{"compound": "reaction RhCl3* + Si* → RhCl2* + SiCl* on Si-terminated MnP-type RhSi(011) (axes b < a < c) precovered with 12.6 Si per nm²", "system": "supercell area of 1.58 nm²", "method": "rev-vdW-DF2", "remark": "the barrier may be too high, as the path starts above the reactants' lowest state; the surface itself rearranges; the layer rearranges into a higher form than its reference, and a lower one may exist; the search may have missed a lower arrangement of the layer; further bonds break past the saddle", "Rh–Cl distance in the transition state, breaking bond [Å]": 2.49, "Cl–Si distance in the transition state, forming bond [Å]": 2.83, "rigid-slab imaginary frequency at the first-order saddle point, given as a positive number [cm^-1]": 39, "q_Bader(ads) at the TS [e]": -1.82, "ZPVE correction to the forward barrier height [eV]": -0.02}